Relaxed structures from a DFT study of these cases:
- N on O's site with added H near the interface of amorphous SiO2 on amorphous InGaZnO4
- N on O's site near the interface of amorphous SiO2 on amorphous InGaZnO4

They can include metastable forms and reference structures, such as a clean host or a free molecule. Learned potentials proposed many of the starting structures, and made any amorphous part.

A periodic cell (Ga20HIn20NO149Si35Zn20), relaxed in r2SCAN:
246
Lattice="11 0 0 0 11 0 0 0 26.3236" pbc="T T T"
O 4.759 10.297 0.037
Si 9.32 10.088 0.108
O 7.627 9.976 0.177
O 9.763 0.56 0.445
O 6.728 1.9 0.411
O 1.56 7.482 0.517
Zn 8.856 2.165 0.642
O 4.655 3.764 0.57
Zn 0.472 5.781 0.574
Ga 6.279 0.165 0.711
O 2.197 2.507 0.715
O 2.109 10.428 0.796
In 5.42 5.803 0.929
O 9.568 6.021 0.981
O 6.666 7.467 1.151
O 10.005 9.042 1.172
In 8.66 7.558 1.905
Ga 0.927 8.729 1.901
Zn 3.008 3.884 1.979
In 1.89 1.007 2.175
O 9.034 3.267 2.206
O 1.084 4.745 2.188
O 6.031 10.784 2.471
O 4.326 5.413 2.685
Zn 4.601 9.376 2.696
O 2.717 8.465 2.837
Ga 10.694 3.64 2.871
O 10.966 7.487 3.083
O 0.736 10.251 3.135
O 0.418 2.006 3.239
O 6.007 2.849 3.17
O 3.504 10.939 3.308
O 3.134 2.548 3.451
Zn 7.868 2.498 3.5
Zn 3.68 7 3.742
O 8.172 8.531 3.671
Ga 5.58 4.521 3.789
Zn 7.389 10.256 3.793
O 7.046 5.628 3.929
Zn 0.834 5.93 3.893
In 5.019 1.214 3.981
O 8.514 0.792 4.208
Ga 2.242 9.867 4.162
O 5.152 8.223 4.257
O 10.39 4.585 4.493
In 10.634 0.639 4.64
In 9.975 8.186 4.797
O 2.445 6.151 4.942
Zn 6.844 7.406 4.884
Ga 2.587 2.217 5.192
O 6.144 10.854 5.252
O 1.771 0.568 5.387
In 8.424 4.96 5.409
O 4.818 4.591 5.463
O 7.345 3.115 5.584
O 2.675 9.021 5.707
O 10.576 9.858 5.762
O 4.291 1.885 5.915
O 8.602 6.987 5.873
H 9.347 2.522 5.98
Zn 4.999 9.277 5.988
O 0.215 7.014 6.114
N 10.169 1.979 6.24
In 7.728 1.056 6.295
O 1.96 3.596 6.291
Ga 3.221 5.016 6.292
Zn 0.014 3.778 6.363
Ga 1.918 7.54 6.523
Ga 5.672 3.507 6.751
O 6.203 7.913 6.954
O 9.495 4.799 7.293
In 1.998 10.503 7.255
O 3.064 6.417 7.45
Ga 10.033 6.641 7.527
O 8.137 10.454 7.502
O 6.142 1.817 7.617
O 6.647 4.906 7.645
Zn 10.03 9.846 7.639
O 4.252 10.146 7.583
Ga 4.509 0.966 7.694
O 4.062 3.922 7.928
Ga 7.517 8.766 7.916
O 2.752 1.287 8.201
Zn 10.367 1.7 8.227
O 1.587 8.629 8.178
O 9.238 8.125 8.311
O 0.317 0.016 8.444
Zn 5.645 6.577 8.369
O 8.489 2.209 8.477
Ga 2.437 3.064 8.472
Ga 7.988 4.01 8.615
O 0.604 3.276 8.762
O 0.391 6.162 8.789
Ga 6.866 1.458 9.42
In 2.296 6.976 9.414
O 4.362 7.627 9.504
O 6.85 9.047 9.626
O 5.058 0.709 9.689
Ga 10.793 4.679 9.672
In 4.776 9.607 9.757
O 6.642 3.29 9.937
Zn 4.871 4.113 9.881
O 8.956 4.919 9.924
Zn 0.933 9.66 9.972
O 3.164 3.044 10.267
O 6.258 6.061 10.429
O 3.466 5.569 10.594
O 2.851 10.124 10.733
O 10.319 10.331 10.837
O 7.681 0.68 10.885
In 8.378 9.606 10.91
In 3.151 1.129 10.977
O 1.386 8.019 11.094
Ga 7.92 5.842 11.215
O 0.536 4.981 11.34
Ga 4.77 6.732 11.328
O 9.766 2.539 11.418
Zn 2.363 4.268 11.54
O 8.953 7.302 11.659
Ga 10.57 0.91 11.79
In 7.736 2.664 11.82
O 1.272 1.608 11.95
O 4.76 8.503 12.043
O 5.705 2.514 12.356
In 0.142 6.915 12.35
Zn 10.564 3.847 12.622
O 7.609 4.651 12.591
In 2.693 8.941 12.727
O 7.575 9.468 12.833
O 3.6 1.11 13.059
O 4.567 5.722 13.084
O 9.924 0.072 13.38
O 2.186 6.872 13.395
Si 5.104 1.537 13.541
O 2.45 4.171 13.47
Ga 5.755 9.2 13.53
O 10.228 5.514 13.648
Zn 8.508 7.889 13.557
O 5.928 0.134 13.652
Zn 7.909 0.216 13.676
O 10.402 8.407 13.679
O 1.366 10.181 13.751
In 5.955 4.221 13.902
Si 3.112 5.627 13.901
In 1.887 2.024 13.981
O 8.207 2.106 14.007
O 10.85 2.694 14.149
Si 10.827 9.906 14.123
O 6.63 7.75 14.4
O 4.072 9.219 14.508
O 5.097 2.532 14.789
Si 9.453 2.554 14.974
Si 9.749 5.46 15.191
O 8.646 6.658 15.412
O 9.074 4.035 15.531
O 6.354 5.297 15.546
O 3.417 5.653 15.491
Si 6.991 6.733 15.626
O 10.354 10.044 15.684
O 2.11 2.028 15.959
O 0.028 5.686 16.137
Si 4.046 9.695 16.076
O 9.703 1.558 16.218
O 5.373 10.595 16.274
O 2.734 10.524 16.498
O 7.889 10.758 16.48
Si 9.493 0.013 16.646
Si 3.587 5.12 17.017
O 6.641 7.411 17.047
Si 2.468 1.013 17.128
O 4.395 3.745 17.068
O 4.207 8.463 17.096
Si 6.504 0.186 17.242
O 6.314 1.787 17.389
O 2.087 4.947 17.632
Si 0.573 5.51 17.635
Si 4.964 2.527 17.933
Si 5.248 7.505 17.875
O 3.788 1.418 18
O 4.444 6.116 17.974
O 1.264 0.953 18.207
O 9.931 10.76 18.173
O 0.558 6.999 18.283
O 10.587 4.545 18.493
O 6.447 10.541 18.729
Si 10.921 0.713 19.039
O 10.069 2.067 19.293
O 5.721 8.081 19.325
O 5.359 3.083 19.413
O 2.595 8.106 19.607
Si 1.148 7.383 19.723
Si 10.342 3.576 19.764
Si 5.855 9.607 19.899
O 4.331 9.967 20.338
O 3.125 4.011 20.422
O 0.289 0.033 20.45
O 0.159 8.398 20.501
O 1.337 6.028 20.573
O 0.658 3.513 20.69
Si 4.707 3.846 20.66
O 9.117 4.117 20.705
O 5.271 5.356 20.861
Si 3.327 8.823 20.87
Si 1.781 4.574 21.089
O 6.719 9.767 21.249
Si 0.607 9.727 21.329
O 4.055 7.656 21.748
O 2.175 9.573 21.72
O 4.959 3.007 22.021
Si 5.025 6.403 22.069
Si 8.825 3.959 22.288
O 6.493 6.955 22.416
O 7.537 3.029 22.538
O 1.94 4.714 22.685
O 10.821 9.832 22.715
Si 6.745 10.357 22.776
O 6.065 0.824 22.867
O 8.909 8.037 22.853
Si 6.103 2.423 22.994
O 10.156 3.404 23.016
O 8.548 5.402 23.041
O 8.324 10.603 23.098
Si 7.86 6.88 23.229
O 4.393 5.562 23.333
Si 9.433 9.48 23.413
O 6.085 9.354 23.837
Si 2.941 5.052 23.891
O 5.773 2.876 24.519
Si 10.579 3.423 24.585
O 2.38 6.331 24.731
O 0.754 2.341 24.822
O 2.991 3.684 24.775
O 7.582 6.925 24.837
O 9.701 9.434 24.997
O 3 0.912 25.108
O 2.841 9.073 25.065
O 10.921 4.919 25.165
Si 2.267 2.362 25.421
O 9.152 3.157 25.35
In 8.718 5.26 25.624
In 6.194 8.453 25.644
Si 2.763 7.568 25.709
Si 3.158 10.466 25.88
Si 5.955 3.215 26.089
O 4.316 7.283 26.198
O 6.889 4.551 26.304

A periodic cell (Ga20HIn20NO149Si35Zn20, charge +1, net moment 1 μB), relaxed in r2SCAN:
246
Lattice="11 0 0 0 11 0 0 0 26.3236" pbc="T T T"
Si 9.309 10.1 0.119
O 4.714 10.28 0.103
O 7.615 9.973 0.184
O 6.713 1.9 0.409
O 9.74 0.561 0.526
O 1.549 7.466 0.516
Zn 8.829 2.174 0.645
O 4.641 3.756 0.576
Zn 0.454 5.774 0.57
Ga 6.264 0.164 0.698
O 2.162 2.506 0.736
O 2.045 10.411 0.812
In 5.404 5.802 0.905
O 9.548 6.009 0.992
O 6.635 7.477 1.158
O 9.999 9.034 1.166
In 8.634 7.559 1.887
Ga 0.914 8.742 1.865
Zn 3.013 3.88 1.97
In 1.855 1.012 2.188
O 9.042 3.253 2.232
O 1.075 4.742 2.201
O 6.033 10.819 2.473
O 4.325 5.419 2.679
Zn 4.604 9.392 2.65
O 2.714 8.469 2.816
Ga 10.69 3.65 2.895
O 10.976 7.502 3.084
O 6.017 2.864 3.187
O 0.718 10.252 3.162
O 0.426 2.029 3.335
O 3.484 10.945 3.295
Zn 7.873 2.518 3.531
O 3.135 2.555 3.459
Zn 3.685 7.01 3.716
O 8.173 8.549 3.66
Ga 5.584 4.543 3.779
Zn 7.391 10.274 3.766
O 7.05 5.648 3.94
Zn 0.851 5.946 3.864
In 4.99 1.234 3.953
Ga 2.252 9.837 4.133
O 5.142 8.246 4.239
O 8.534 0.805 4.271
O 10.39 4.591 4.527
In 10.642 0.596 4.649
In 9.975 8.196 4.785
O 2.448 6.179 4.936
Zn 6.841 7.437 4.872
Ga 2.581 2.235 5.201
O 6.116 10.855 5.22
O 1.747 0.597 5.411
In 8.411 4.991 5.427
O 4.832 4.607 5.46
O 7.375 3.111 5.597
O 2.657 9.042 5.708
O 10.502 9.873 5.798
O 4.295 1.898 5.923
O 8.601 7.021 5.884
Zn 4.973 9.278 5.974
H 9.348 2.549 6.072
O 0.214 7.039 6.121
In 7.627 1.022 6.265
N 10.247 2.099 6.264
O 1.983 3.631 6.298
Ga 3.237 5.049 6.273
Zn 0.065 3.935 6.412
Ga 1.914 7.559 6.528
Ga 5.676 3.523 6.753
O 6.195 7.928 6.941
O 9.509 4.851 7.3
In 2.006 10.526 7.261
O 3.064 6.437 7.446
Ga 10.023 6.702 7.534
O 6.148 1.82 7.628
O 6.68 4.918 7.622
O 4.245 10.155 7.574
O 8.083 10.5 7.554
Ga 4.502 0.971 7.696
Zn 9.989 9.899 7.682
O 4.109 3.959 7.943
Ga 7.491 8.782 7.928
O 2.755 1.318 8.216
O 1.585 8.665 8.195
Zn 10.451 1.767 8.35
O 8.595 2.236 8.311
Zn 5.621 6.569 8.331
O 9.223 8.171 8.329
O 0.307 0.078 8.412
Ga 2.5 3.105 8.502
Ga 8.029 4.022 8.583
O 0.653 3.338 8.768
O 0.389 6.211 8.787
Ga 6.851 1.399 9.401
In 2.305 6.991 9.421
O 4.382 7.612 9.491
O 6.845 9.012 9.65
O 5.061 0.69 9.68
Ga 10.809 4.735 9.681
In 4.78 9.59 9.777
O 6.739 3.234 9.885
Zn 4.958 4.125 9.919
O 8.968 4.923 9.914
Zn 0.955 9.641 9.989
O 3.238 3.056 10.283
O 6.214 5.949 10.437
O 3.431 5.59 10.603
O 2.859 10.122 10.724
O 7.74 0.648 10.801
O 10.34 10.322 10.804
In 8.403 9.554 10.925
In 3.164 1.129 10.976
O 1.4 8.013 11.111
Ga 7.91 5.814 11.213
O 0.548 4.98 11.346
Ga 4.758 6.713 11.337
O 9.786 2.513 11.374
Zn 2.38 4.261 11.549
O 8.924 7.289 11.649
Ga 10.592 0.889 11.79
In 7.761 2.604 11.817
O 1.287 1.609 11.932
O 4.771 8.491 12.032
O 5.719 2.475 12.3
In 0.175 6.897 12.379
Zn 10.556 3.833 12.603
O 7.63 4.603 12.573
In 2.707 8.933 12.747
O 7.595 9.461 12.848
O 3.608 1.099 13.051
O 4.577 5.7 13.078
O 9.927 0.051 13.36
O 2.203 6.86 13.403
Si 5.12 1.524 13.51
O 2.456 4.16 13.473
Ga 5.765 9.184 13.53
O 5.938 0.119 13.634
O 10.227 5.5 13.64
Zn 8.513 7.863 13.564
O 10.408 8.395 13.665
O 1.368 10.177 13.741
Zn 7.918 0.176 13.768
In 5.985 4.212 13.896
Si 3.126 5.611 13.909
In 1.899 2.019 13.98
O 8.219 2.081 13.994
O 10.852 2.676 14.119
Si 10.831 9.893 14.116
O 6.628 7.727 14.39
O 4.08 9.206 14.502
O 5.126 2.527 14.75
Si 9.465 2.542 14.962
Si 9.754 5.448 15.189
O 8.651 6.648 15.401
O 9.078 4.02 15.514
O 6.368 5.28 15.543
O 3.433 5.643 15.493
Si 6.994 6.72 15.626
O 10.346 10.03 15.671
O 2.117 2.017 15.954
O 0.032 5.674 16.132
Si 4.049 9.682 16.076
O 9.721 1.545 16.201
O 5.378 10.583 16.261
O 7.888 10.766 16.446
O 2.736 10.512 16.488
Si 9.496 0.005 16.639
Si 3.591 5.105 17.02
O 6.644 7.403 17.042
Si 2.466 1 17.126
O 4.394 3.726 17.056
O 4.211 8.448 17.093
Si 6.503 0.176 17.236
O 6.308 1.774 17.388
O 2.089 4.938 17.627
Si 0.574 5.501 17.635
Si 4.959 2.516 17.936
Si 5.252 7.492 17.877
O 3.784 1.404 18
O 4.454 6.099 17.974
O 1.253 0.939 18.192
O 9.92 10.753 18.166
O 0.557 6.988 18.282
O 10.586 4.535 18.488
O 6.458 10.519 18.717
Si 10.913 0.707 19.033
O 10.061 2.061 19.282
O 5.727 8.067 19.325
O 5.351 3.083 19.412
O 2.591 8.085 19.61
Si 1.138 7.373 19.726
Si 10.337 3.568 19.761
Si 5.854 9.596 19.894
O 4.327 9.955 20.32
O 0.282 0.031 20.443
O 3.12 4.029 20.41
O 0.151 8.398 20.497
O 1.31 6.021 20.586
O 0.654 3.498 20.686
Si 4.698 3.852 20.656
O 9.115 4.113 20.705
O 5.274 5.357 20.869
Si 3.323 8.816 20.866
Si 1.77 4.567 21.086
Si 0.602 9.726 21.323
O 6.707 9.761 21.252
O 2.171 9.572 21.712
O 4.051 7.656 21.755
O 4.938 3.012 22.018
Si 5.018 6.401 22.076
Si 8.816 3.962 22.286
O 6.482 6.958 22.441
O 7.519 3.047 22.542
O 1.932 4.687 22.686
O 10.816 9.837 22.71
Si 6.733 10.365 22.772
O 6.054 0.832 22.854
O 8.903 8.047 22.876
Si 6.086 2.43 22.985
O 10.142 3.398 23.021
O 8.549 5.407 23.048
O 8.312 10.611 23.095
Si 7.858 6.884 23.236
O 4.38 5.555 23.339
Si 9.429 9.498 23.413
Si 2.928 5.04 23.889
O 6.065 9.383 23.852
O 5.75 2.871 24.517
Si 10.563 3.412 24.588
O 2.358 6.322 24.723
O 0.733 2.327 24.837
O 2.969 3.681 24.795
O 7.579 6.926 24.849
O 9.705 9.486 25
O 2.98 0.905 25.149
O 2.814 9.07 25.079
O 10.905 4.907 25.174
Si 2.244 2.358 25.435
O 9.134 3.148 25.355
In 8.708 5.255 25.617
In 6.184 8.445 25.632
Si 2.745 7.555 25.699
Si 3.12 10.454 25.908
Si 5.938 3.211 26.082
O 4.302 7.276 26.182
O 6.874 4.547 26.302

A periodic cell (Ga20HIn20NO149Si35Zn20, charge +3, net moment 1 μB), relaxed in r2SCAN:
246
Lattice="11 0 0 0 11 0 0 0 26.3236" pbc="T T T"
O 6.841 4.533 0.001
Si 9.267 10.105 0.117
O 4.667 10.26 0.106
O 7.577 9.953 0.189
O 6.677 1.884 0.436
Zn 0.403 5.764 0.526
O 1.493 7.457 0.491
O 9.698 0.546 0.592
Zn 8.805 2.166 0.598
O 4.606 3.734 0.572
Ga 6.22 0.144 0.712
O 2.143 2.47 0.73
O 1.999 10.362 0.828
In 5.339 5.784 0.87
O 9.496 6.045 0.975
O 6.49 7.516 1.173
O 9.942 9.017 1.163
In 8.491 7.57 1.81
Ga 0.821 8.74 1.765
Zn 3.004 3.839 1.947
O 1.058 4.71 2.133
In 1.869 0.992 2.188
O 9.024 3.305 2.162
O 5.974 10.801 2.494
O 4.318 5.378 2.682
Zn 4.639 9.352 2.651
Ga 10.681 3.615 2.841
O 2.823 8.386 2.756
O 0.049 7.531 3.1
O 5.948 2.826 3.231
O 0.702 10.18 3.176
O 0.378 1.978 3.272
Zn 7.812 2.512 3.369
O 3.424 10.925 3.366
O 3.06 2.544 3.482
O 8.111 8.544 3.611
Zn 0.852 5.903 3.74
Zn 3.773 6.956 3.709
Ga 5.573 4.522 3.797
Zn 7.379 10.298 3.769
O 7.015 5.657 3.93
In 4.936 1.21 4.049
Ga 2.271 9.658 4.014
O 8.491 0.869 4.133
O 5.125 8.259 4.36
In 10.544 0.517 4.492
O 10.458 4.562 4.489
In 9.921 8.253 4.702
O 2.436 6.126 4.895
Zn 6.847 7.433 4.902
Ga 2.42 2.235 5.194
In 8.515 4.959 5.277
O 6.212 10.93 5.273
O 4.776 4.562 5.476
O 1.401 0.745 5.588
O 7.358 3.231 5.605
O 2.467 9.105 5.716
O 8.619 6.972 5.823
O 9.967 9.99 5.806
O 4.041 1.696 5.938
Zn 5.121 9.381 6.032
O 0.15 7.277 6.136
N 9.916 2.095 6.214
Ga 1.929 7.434 6.202
In 7.796 1.159 6.258
O 1.876 3.631 6.357
Ga 3.205 4.994 6.37
Zn 10.923 3.751 6.531
Ga 5.778 3.666 6.764
O 6.317 8.079 7.027
H 10.843 0.977 7.29
O 9.474 4.89 7.304
In 2.097 10.62 7.256
O 2.949 6.526 7.4
Ga 9.907 6.755 7.437
O 6.088 1.989 7.544
O 4.23 10.2 7.574
Ga 4.516 1.037 7.711
Zn 10.411 9.653 7.704
O 6.615 5.019 7.771
O 4.004 4.01 7.928
O 7.674 10.878 7.93
Ga 7.513 9.049 8.04
O 0.013 0.5 8.124
O 9.193 8.287 8.272
O 2.751 1.308 8.415
O 8.593 2.336 8.39
Zn 5.765 6.75 8.426
O 1.305 9.057 8.392
Ga 2.428 3.122 8.525
Ga 8.001 4.086 8.618
O 0.324 6.394 8.741
O 0.586 3.402 8.821
Ga 7.003 1.29 9.22
Zn 10.234 1.884 9.324
In 2.262 7.143 9.333
O 4.353 7.716 9.457
Ga 10.81 4.909 9.617
O 5.13 0.723 9.659
Zn 4.974 4.156 9.807
O 6.884 8.966 9.795
In 4.844 9.654 9.837
O 6.708 3.192 9.922
O 8.971 4.978 9.933
O 3.261 3.134 10.3
Zn 1.039 9.69 10.258
O 3.366 5.707 10.546
O 6.209 6.01 10.455
O 10.377 10.521 10.7
O 7.723 0.669 10.842
O 2.933 10.16 10.848
In 3.195 1.184 10.908
In 8.437 9.624 11.031
Ga 7.924 5.904 11.195
O 1.458 8.019 11.177
O 9.84 2.442 11.253
O 0.531 5.032 11.314
Ga 4.715 6.759 11.292
Zn 2.388 4.363 11.515
In 7.757 2.59 11.745
O 8.949 7.358 11.671
O 1.331 1.64 11.922
Ga 10.667 0.891 11.964
O 4.804 8.492 12.062
In 0.235 6.896 12.428
O 5.729 2.589 12.504
Zn 10.529 3.875 12.517
O 7.717 4.604 12.507
In 2.765 8.943 12.814
O 3.611 1.126 13.043
O 4.574 5.705 13.046
O 7.622 9.471 12.963
O 2.45 4.185 13.45
O 9.922 10.978 13.392
Si 5.096 1.463 13.543
O 2.228 6.876 13.461
O 10.242 5.494 13.633
Zn 8.551 7.845 13.609
Ga 5.797 9.12 13.572
O 5.93 0.111 13.675
O 10.449 8.362 13.717
O 1.376 10.187 13.744
In 6.08 4.379 13.813
Zn 7.91 0.158 13.936
O 8.226 2.076 13.926
Si 3.145 5.613 13.923
In 1.909 2.096 13.957
O 10.818 2.63 13.977
Si 10.864 9.856 14.174
O 6.647 7.634 14.393
O 4.115 9.179 14.54
O 5.169 2.614 14.708
Si 9.468 2.532 14.901
Si 9.801 5.434 15.193
O 8.694 6.628 15.432
O 9.117 4 15.477
O 3.503 5.6 15.489
O 6.438 5.22 15.571
Si 7.041 6.68 15.667
O 10.374 10.001 15.717
O 2.236 1.989 15.906
O 9.756 1.525 16.119
O 0.092 5.637 16.112
Si 4.062 9.65 16.121
O 5.38 10.576 16.269
O 7.891 10.794 16.378
O 2.743 10.477 16.518
Si 9.507 0.009 16.636
O 4.431 3.67 17.018
Si 3.625 5.061 17.023
Si 2.471 0.979 17.126
O 6.67 7.367 17.065
O 4.246 8.413 17.12
Si 6.517 0.151 17.245
O 6.296 1.747 17.396
O 2.12 4.894 17.609
Si 0.611 5.487 17.633
Si 5.278 7.45 17.912
O 3.768 1.388 18.029
Si 4.956 2.488 17.977
O 4.494 6.045 17.975
O 1.196 0.967 18.111
O 0.614 6.983 18.249
O 9.869 10.791 18.173
O 10.593 4.547 18.474
O 6.502 10.462 18.701
Si 10.892 0.738 19.025
O 10.036 2.089 19.266
O 5.755 8.03 19.349
O 5.343 3.091 19.427
O 2.617 8.073 19.609
Si 1.155 7.377 19.711
Si 10.319 3.593 19.757
Si 5.88 9.567 19.904
O 4.35 9.939 20.302
O 0.3 0.052 20.413
O 3.104 4.031 20.385
O 0.162 8.417 20.451
O 1.296 6.023 20.573
O 0.639 3.499 20.671
Si 4.675 3.862 20.672
O 9.1 4.152 20.695
O 5.249 5.366 20.886
Si 3.328 8.821 20.867
Si 1.755 4.566 21.073
Si 0.6 9.739 21.296
O 6.729 9.757 21.253
O 2.169 9.592 21.689
O 4.039 7.668 21.777
O 4.899 3.02 22.032
Si 4.996 6.405 22.099
Si 8.79 3.983 22.275
O 7.485 3.076 22.517
O 6.459 6.963 22.465
O 1.918 4.666 22.67
O 10.794 9.842 22.673
O 6.044 0.843 22.822
Si 6.724 10.378 22.769
O 8.883 8.056 22.911
Si 6.068 2.437 22.978
O 10.116 3.4 22.996
O 8.527 5.416 23.074
O 8.297 10.625 23.114
Si 7.835 6.895 23.262
O 4.351 5.557 23.358
Si 9.421 9.515 23.412
O 6.027 9.407 23.841
Si 2.897 5.018 23.884
O 5.744 2.856 24.52
Si 10.521 3.396 24.564
O 2.29 6.29 24.713
O 0.687 2.314 24.839
O 2.934 3.656 24.79
O 7.538 6.934 24.877
O 9.715 9.532 25
O 2.763 9.052 25.065
O 2.921 0.87 25.151
O 10.847 4.888 25.167
O 9.08 3.127 25.311
Si 2.203 2.335 25.425
In 8.667 5.235 25.604
In 6.097 8.447 25.601
Si 2.689 7.531 25.668
Si 3.073 10.424 25.904
Si 5.911 3.192 26.085
O 4.244 7.244 26.138

A periodic cell (Ga20HIn20NO149Si35Zn20, charge +3, net moment 1 μB), relaxed in r2SCAN:
246
Lattice="11 0 0 0 11 0 0 0 26.3236" pbc="T T T"
Si 9.255 10.114 0.114
O 7.563 9.977 0.177
O 4.623 10.263 0.169
O 6.676 1.907 0.411
Zn 8.801 2.17 0.547
Zn 0.414 5.767 0.513
O 1.485 7.456 0.455
O 9.681 0.545 0.635
O 4.609 3.75 0.572
Ga 6.204 0.171 0.669
O 2.114 2.518 0.714
O 1.938 10.385 0.798
In 5.347 5.802 0.87
O 9.511 6.021 0.972
O 6.55 7.5 1.149
O 9.94 9.014 1.136
Ga 0.812 8.729 1.748
Zn 2.978 3.876 1.942
In 8.548 7.551 1.85
In 1.81 1.021 2.147
O 9.018 3.322 2.108
O 1.048 4.772 2.181
Zn 4.575 9.412 2.534
O 5.956 10.884 2.461
O 4.275 5.414 2.662
O 2.712 8.402 2.692
Ga 10.649 3.688 2.818
O 10.944 7.553 3.086
O 0.657 10.208 3.175
O 0.342 2.038 3.261
Zn 7.803 2.578 3.314
O 5.949 2.876 3.265
O 3.37 10.928 3.295
O 3.037 2.535 3.447
O 8.116 8.619 3.599
Zn 3.691 7 3.691
Zn 7.349 10.349 3.7
Ga 5.532 4.58 3.786
Zn 0.836 5.993 3.813
O 6.979 5.721 3.895
In 4.849 1.253 3.964
Ga 2.236 9.656 3.98
O 8.474 0.973 4.21
O 5.065 8.319 4.231
In 10.539 0.545 4.442
O 10.326 4.612 4.466
In 9.912 8.316 4.746
Zn 6.804 7.532 4.831
O 2.392 6.295 4.942
Ga 2.375 2.269 5.18
O 6.097 10.906 5.182
In 8.383 5.047 5.32
O 4.769 4.62 5.453
O 1.268 0.871 5.662
O 7.333 3.25 5.717
O 2.474 9.22 5.695
O 8.578 7.063 5.824
O 9.884 10.109 5.792
O 4.005 1.703 5.907
Zn 4.926 9.377 5.941
In 7.524 1.132 6.139
O 1.776 3.761 6.107
O 0.173 7.28 6.113
Zn 10.907 3.989 6.314
Ga 3.13 5.061 6.257
Ga 1.914 7.655 6.508
Ga 5.664 3.665 6.821
O 6.204 8.09 6.9
N 9.946 2.288 6.963
H 10.585 1.492 7.143
O 9.454 4.988 7.271
In 1.963 10.673 7.312
O 3.126 6.558 7.392
Ga 9.956 6.859 7.461
O 6.071 1.924 7.557
O 4.173 10.177 7.555
Ga 4.473 0.989 7.674
O 6.606 5.032 7.729
O 3.954 4.033 7.76
Zn 9.878 10.147 7.752
O 7.814 10.867 7.851
Ga 7.415 8.928 7.995
O 9.231 2.432 8.09
Zn 5.404 6.604 8.062
O 9.177 8.377 8.235
O 1.601 8.78 8.227
O 0.238 0.235 8.496
O 2.796 1.363 8.468
Ga 8.078 4.162 8.518
Ga 2.648 3.199 8.709
O 0.364 6.36 8.706
O 0.817 3.425 8.974
Ga 6.943 1.043 9.278
In 2.326 7.076 9.401
Zn 10.792 1.787 9.546
O 4.489 7.52 9.485
O 5.146 0.592 9.637
Ga 10.878 4.906 9.649
O 7.14 2.937 9.709
O 6.879 8.969 9.743
O 9.028 4.934 9.908
In 4.815 9.503 9.854
Zn 0.974 9.598 10.033
O 3.526 3.11 10.41
Zn 5.429 3.711 10.526
O 6.188 5.571 10.706
O 3.217 5.745 10.711
O 7.835 0.472 10.775
O 2.93 10.064 10.758
In 3.231 1.089 10.889
O 10.405 10.25 10.918
In 8.464 9.423 11.07
O 1.412 8.007 11.161
O 9.951 2.272 11.262
Ga 7.963 5.697 11.29
Ga 4.751 6.584 11.331
O 0.528 4.963 11.362
Zn 2.399 4.271 11.565
O 8.867 7.235 11.697
O 1.371 1.545 11.85
In 7.907 2.324 11.784
O 4.835 8.383 12.02
Ga 10.749 0.695 12.06
O 5.802 2.426 12.111
Zn 10.494 3.808 12.539
In 0.335 6.828 12.491
O 7.874 4.345 12.557
In 2.776 8.891 12.755
O 3.66 1.133 12.974
O 7.667 9.382 13.011
O 4.643 5.557 13.09
Si 5.191 1.497 13.379
O 5.969 0.081 13.491
O 2.455 4.137 13.493
O 2.311 6.824 13.453
Ga 5.821 9.073 13.527
O 9.935 10.912 13.519
O 10.264 5.445 13.644
Zn 8.571 7.748 13.647
O 10.472 8.276 13.748
O 1.385 10.117 13.726
O 10.875 2.538 13.948
In 6.184 4.188 13.905
Si 3.209 5.545 13.945
O 8.279 1.962 13.963
In 2.002 2.05 13.961
Zn 7.884 0.047 14.071
Si 10.893 9.763 14.227
O 6.631 7.572 14.403
O 4.144 9.165 14.479
O 5.271 2.502 14.608
Si 9.546 2.438 14.905
Si 9.821 5.372 15.202
O 8.7 6.556 15.429
O 9.184 3.912 15.472
O 3.506 5.597 15.519
O 6.464 5.163 15.613
Si 7.041 6.629 15.675
O 10.441 9.89 15.788
O 2.143 1.967 15.933
O 9.854 1.449 16.133
O 0.11 5.619 16.111
Si 4.114 9.641 16.059
O 5.454 10.546 16.193
O 7.945 10.77 16.355
O 2.797 10.47 16.452
Si 9.57 10.943 16.656
O 4.422 3.665 17.039
Si 3.635 5.056 17.048
Si 2.49 0.944 17.109
O 6.702 7.337 17.072
O 4.293 8.414 17.076
Si 6.547 0.141 17.208
O 6.329 1.731 17.381
O 2.13 4.907 17.642
Si 0.621 5.488 17.635
Si 4.977 2.468 17.947
Si 5.301 7.446 17.896
O 3.802 1.352 17.99
O 4.503 6.053 17.989
O 1.25 0.857 18.141
O 0.597 6.988 18.245
O 9.883 10.751 18.207
O 10.596 4.547 18.466
O 6.519 10.447 18.664
Si 10.925 0.703 19.035
O 10.09 2.073 19.236
O 5.764 8.032 19.338
O 5.357 3.051 19.414
O 2.614 8.089 19.58
Si 10.342 3.577 19.736
Si 1.156 7.386 19.698
Si 5.888 9.571 19.877
O 4.358 9.945 20.275
O 3.128 4.048 20.368
O 0.3 0.057 20.452
O 0.172 8.42 20.458
Si 4.698 3.85 20.643
O 1.314 6.034 20.562
O 0.659 3.506 20.658
O 9.107 4.116 20.666
Si 3.341 8.82 20.836
O 5.295 5.347 20.866
Si 1.776 4.575 21.051
O 6.724 9.768 21.238
Si 0.622 9.734 21.309
O 4.055 7.655 21.732
O 2.194 9.581 21.685
O 4.905 3.016 22.015
Si 5.021 6.401 22.06
Si 8.8 3.978 22.245
O 6.475 6.98 22.44
O 7.494 3.079 22.514
O 1.937 4.671 22.652
O 10.831 9.829 22.698
O 6.054 0.848 22.829
Si 6.736 10.386 22.753
O 8.9 8.066 22.894
Si 6.071 2.444 22.963
O 10.13 3.406 22.971
O 8.546 5.421 23.027
O 8.315 10.633 23.073
Si 7.856 6.895 23.223
O 4.377 5.561 23.329
Si 9.434 9.525 23.396
O 6.049 9.428 23.85
Si 2.923 5.029 23.856
O 5.736 2.874 24.503
Si 10.533 3.409 24.535
O 2.324 6.303 24.689
O 0.696 2.323 24.814
O 2.949 3.673 24.775
O 7.564 6.927 24.841
O 9.696 9.564 24.991
O 2.764 9.068 25.059
O 2.933 0.893 25.164
O 10.861 4.896 25.152
O 9.089 3.14 25.279
Si 2.207 2.361 25.409
In 8.675 5.244 25.59
In 6.15 8.428 25.585
Si 2.701 7.542 25.652
Si 3.047 10.438 25.905
Si 5.906 3.217 26.064
O 4.256 7.274 26.146
O 6.841 4.552 26.303
